First-principles data

We ran DFT (r2SCAN) on Co3PdPt2 [Amm2] and found that its density of states within about 0.2 eV of the Fermi level is 0.657 states/eV per atom, its spin polarisation near the Fermi level is -61.19 % and its largest spin moment on one atom is 2.186 μB.